amorphous SiO2 with 4.1 OH/nm², band of the C-C stretch of CH3 bonded to C (the lower in wavenumber of 2 such; 2 modes per cell) at the reacting site after the step O-H* + SiMe3(NEt2) → O-SiMe2(NEt2)* + CH4, 1.5 nm² cell; rev-vdW-DF2 (remark: such values missed their lab check in r2SCAN+rVV10; one small patch, and a learned potential made the glass; the product may have lower forms); intensity-weighted band center in the harmonic approximation: 872 1/cm